At the DFT (r2SCAN) level, Lu on the Ti site in MoSi2-type Ti2Pd (space group I4/mmm, No. 139) (1 in 18) shows a lattice constant a of 3.121 Å, a lattice constant c of 10.01 Å, a mean distance from the doped site to its 14 nearest neighbours of 3.007 Å and a change in volume per atom of 2.037 %. At the PET-OMAD-S (machine-learned potential) level, Mg3La2Zn3 (space group R3m, No. 160) shows a formation energy of -0.2 eV per atom. According to DFT (r2SCAN), Hf4NbMoC5N (space group P1) has a density of 11.52 g/cm³, a mean distance to the nearest neighbour of 2.220 Å, a lattice constant a of 5.383 Å, a lattice constant b of 5.495 Å, a lattice constant c of 5.495 Å and a mean distance from N to its 6 nearest neighbours of 2.283 Å. At the DFT (LDA) level, the (1 0 0) surface plane of Ag2SnS2Se (space group Cmc2_1, No. 36) (18.3 Å film) shows a calculated band gap of 0.5 eV. At the DFT (PBEsol) level, Na on the Ba site in Ba2OsInO6 (space group Fm-3m, No. 225) (1 in 6) (remark: not the ground state) shows a net spin moment of the cell of 8 μB and a largest spin moment on one atom of 1.354 μB. According to rev-vdW-DF2, the (0 0 1) surface plane of SiSn (space group Fmmm, No. 69) (21.9 Å film, hydrogen-capped) has a density of states within about 0.2 eV of the Fermi level of 0.053 states/eV per atom. According to hybrid DFT (HSE06), the (100) surface of CaAuZn3 (space group I4mm) (4.1 Å film) (remark: doubtful: it includes the strain energy of another functional's geometry) has a surface energy of 0.9 J/m². According to DFT (r2SCAN), the (0 1 0) surface plane of Ag3O4 (space group P2_1/c, No. 14) (13.8 Å film) has a density of states within about 0.2 eV of the Fermi level of 0.532 states/eV per atom.